Calculated properties

transition-state theory on rev-vdW-DF2//r2SCAN+rVV10 predicts that the reaction C8H11O3Si* + H2O → C8H12O3Si + OH* at a full inhibitor layer of trimethoxy(phenyl)silane (bound by SiPh(OMe)3 + H* → SiC8H11O2* + CH4O; 2.5 per nm²) on amorphous HfO2 with 6.7 OH per nm² (1.19 nm² cell, gas at 10 Pa) (remark: r2SCAN+rVV10 missed its lab check on layers' densities and losses; a higher saddle may lie on the way; an unconfirmed saddle; one patch of a glass that a learned potential made; with estimated vibrations) has an activation energy for reaction out of the adsorbed state from the Arrhenius equation at 250 °C of 1.02 eV, a log10 of the forward rate constant from the adsorbed state (s⁻¹) at 250 °C of 5.4 and a base-10 logarithm of the reactive sticking coefficient, 250 °C of -8.6.
transition-state theory on rev-vdW-DF2//r2SCAN+rVV10 gives the reaction Hf(NMe2)4 → C8H23HfN4* + H* (by C-H scission; Hf(NMe2)4 = tetrakis(dimethylamido)hafnium) at a full inhibitor layer of butanethiol (bound by BuSH → C4H9S* + ½ H2; 6.1 per nm²), less one molecule per cell, on clean W(110) surface (lateral cell area 1.48 nm², under 10 Pa of gas) (remark: not checked against measurements; a higher saddle may lie on the way; an unconfirmed saddle; the reference layer relaxed to a lower form; with estimated vibrations) an activation energy for reaction out of the adsorbed state from the Arrhenius equation at 250 °C of 2.89 eV, a log10 of the forward rate constant from the adsorbed state (s⁻¹) at 250 °C of -19.3 and a base-10 logarithm of the reactive sticking coefficient, 250 °C of -34.1.
transition-state theory on HSE06-D3(BJ)//r2SCAN+rVV10 predicts that the reaction O-H* + TiI4 → O-TiI3* + HI at a full inhibitor layer of (dimethylamino)trimethylsilane (bound by SiMe3(NMe2) + H* → SiC3H9* + C2H7N; 2.8 per nm²) on a-SiO2 slab with 4.1 surface OH per nm² (lateral cell area 1.45 nm², under 10 Pa of gas) (remark: not checked against measurements; one patch of a glass that a learned potential made; the slab has a lower form; with estimated vibrations) has an activation energy for reaction out of the adsorbed state from the Arrhenius equation at 400 °C of 2.21 eV, a log10 of the forward rate constant from the adsorbed state (s⁻¹) at 400 °C of -4.9, a base-10 logarithm of the reverse rate coefficient in s⁻¹ at 400 °C of 7.0 and a base-10 logarithm of the reactive sticking coefficient, 400 °C of -18.1.
transition-state theory on optB88-vdW//r2SCAN+rVV10 predicts that the reaction N-H* + MoOCl4 → N-MoOCl3* + HCl on NH-covered TiN(111) with one group on every site that the next nitrogen layer would occupy (lateral cell area 0.93 nm², under 10 Pa of gas) (remark: r2SCAN+rVV10 missed its lab check on sticking probabilities; crowded by its periodic images; its electronic state is in doubt; the adsorbed molecule is an ion; the path was followed in a higher electronic state; the saddle may be that of another motion) has an activation energy for reaction out of the adsorbed state from the Arrhenius equation at 250 °C of 2.11 eV and a log10 of the forward rate constant from the adsorbed state (s⁻¹) at 250 °C of -6.2.
transition-state theory on r2SCAN+rVV10 predicts that the reaction [C4H9S]* + TiBr4 → Br* + [C4H9S]TiBr3 at a full inhibitor layer of butanethiol (bound by BuSH → C4H9S* + ½ H2; 6.1 per nm²), less one molecule per cell, on clean Cu(111) surface (lateral cell area 1.48 nm², under 10 Pa of gas) (remark: not checked against measurements; from a constrained structure, not a true saddle; the top may be a constrained point on the way into the layer; with estimated vibrations) has an activation energy for reaction out of the adsorbed state from the Arrhenius equation at 400 °C of 1.05 eV, a log10 of the forward prefactor in s⁻¹ at 400 °C, with the adsorbed state as the initial state of 13.1, a log10 of the forward rate constant from the adsorbed state (s⁻¹) at 400 °C of 5.2 and a base-10 logarithm of the reactive sticking coefficient, 400 °C of -6.3.